First-principles data

Pt2AgZn (Pmmm), -2% biaxial strain in the (100) plane
functional: PET-MAD-S 1.6 (machine-learned potential)
energy relative to the unstrained cell: 7.849 meV/atom
mean in-plane stress, positive in tension: -4.060 GPa

SnSi2 (I4/mmm), -0.75% biaxial strain in the (110) plane
functional: PBEsol
remark: doubtful
energy relative to the unstrained cell: 1.234 meV/atom

WRu4Ir (Amm2), -3.6% uniaxial strain along [100]
functional: PET-OMat-S (machine-learned potential)
energy relative to the unstrained cell: 28.69 meV/atom
uniaxial stress, positive in tension: -17.86 GPa

SnSSe (P3m1), -1.2% uniaxial strain along [1-100]
functional: PBE+D3(BJ)
energy relative to the unstrained cell: 1.124 meV/atom
uniaxial stress, positive in tension: -1.231 GPa

6H-ZnS, +0.8% biaxial strain in the (0001) plane
functional: Stillinger-Weber (force field)
energy relative to the unstrained cell: 0.734 meV/atom
mean in-plane stress, positive in tension: 0.738 GPa

SiGe (Cc), -3% biaxial strain in the (010) plane
functional: CHGNet 0.3.0 (machine-learned potential)
energy relative to the unstrained cell: 7.926 meV/atom
mean in-plane stress, positive in tension: -2.090 GPa

ZrTi7N4 (Cm), -1% biaxial strain in the (001) plane
functional: PET-OMat-S (machine-learned potential)
energy relative to the unstrained cell: 1.300 meV/atom
mean in-plane stress, positive in tension: -2.998 GPa

CsCuO2 (Cmcm), +1.5% biaxial strain in the (001) plane
functional: PBEsol
energy relative to the unstrained cell: 1.446 meV/atom
mean in-plane stress, positive in tension: 0.898 GPa

ScInN2 (P4/mmm), -1.5% uniaxial strain along [001]
functional: PBEsol
energy relative to the unstrained cell: 2.202 meV/atom
uniaxial stress, positive in tension: -3.869 GPa

Sr2TiSnO6 (P4/mmm), +1% uniaxial strain along [100], other dimensions held
functional: MACE-MPA-0 (machine-learned potential)
energy relative to the unstrained cell: 1.119 meV/atom
uniaxial stress, positive in tension: 2.707 GPa

SnSiO4 (Cmmm), -0.5% uniaxial strain along [100]
functional: MACE-MPA-0 (machine-learned potential)
energy relative to the unstrained cell: 0.310 meV/atom
uniaxial stress, positive in tension: -1.943 GPa

AlGaB4N6 (Pm), -1% biaxial strain in the (001) plane
functional: PBEsol
energy relative to the unstrained cell: 3.344 meV/atom
mean in-plane stress, positive in tension: -6.904 GPa

Sc2V2GeSi (P4mm), -2% uniaxial strain along [100]
functional: PET-OMat-S (machine-learned potential)
energy relative to the unstrained cell: -0.334 meV/atom
uniaxial stress, positive in tension: 0.198 GPa

ZnV2O6 (C2), +2.25% biaxial strain in the (001) plane, other dimensions held
functional: PBEsol
energy relative to the unstrained cell: 5.513 meV/atom
mean in-plane stress, positive in tension: 2.885 GPa

SrNbSbS6 (P312), -1.5% uniaxial strain along [0001]
functional: LDA
energy relative to the unstrained cell: 0.600 meV/atom
uniaxial stress, positive in tension: -0.469 GPa

Hg2Zn5S6Te (R3m), -1% biaxial strain in the (0001) plane
functional: SevenNet-l3i5 (machine-learned potential)
energy relative to the unstrained cell: 1.433 meV/atom
mean in-plane stress, positive in tension: -0.993 GPa

Sn2PbSi (Pmm2), +1.5% biaxial strain in the (001) plane
functional: LDA
energy relative to the unstrained cell: 3.365 meV/atom
mean in-plane stress, positive in tension: 1.155 GPa

BiSb3Se2Te4, sheet, +1.6% uniaxial strain in its plane, at right angles to a shortest lattice vector, other dimensions held
functional: PET-OMAD-S (machine-learned potential)
energy relative to the unstrained cell: 1.196 meV/atom
uniaxial stress, positive in tension: 0.779 N/m

WVO4 (P21/c), -1.6% biaxial strain in the (010) plane
functional: PET-OMat-S (machine-learned potential)
energy relative to the unstrained cell: 4.925 meV/atom
mean in-plane stress, positive in tension: -4.255 GPa

luzonite-type In3GaAs4 (P-43m), +3% biaxial strain in the (001) plane, other dimensions held
functional: PBE+D3
energy relative to the unstrained cell: 16.99 meV/atom
mean in-plane stress, positive in tension: 3.150 GPa

GeBi2Sb2Te7 (P-3m1), +3% uniaxial strain along [11-20], other dimensions held
functional: LDA
energy relative to the unstrained cell: 7.400 meV/atom
uniaxial stress, positive in tension: 2.451 GPa

GePb3C3Sn (Pmm2), -2.25% uniaxial strain along [100], other dimensions held
functional: MACE-MPA-0 (machine-learned potential)
energy relative to the unstrained cell: 4.213 meV/atom
uniaxial stress, positive in tension: -2.892 GPa

FeCo2Ni (P4/mmm), +1% uniaxial strain along [100]
functional: PET-OMat-S (machine-learned potential)
energy relative to the unstrained cell: 0.421 meV/atom
uniaxial stress, positive in tension: 1.223 GPa

Al2GaP3 (Cc), +3% biaxial strain in the (001) plane
functional: GFN1-xTB (tight binding)
energy relative to the unstrained cell: 17.16 meV/atom
mean in-plane stress, positive in tension: 4.034 GPa